According to PET-OMAD-S (machine-learned potential), ScInS2 (P6_3/mmc) ((10-10) biaxial strain, ε = -0.5%) has a volume of 21.3 Å³ per atom.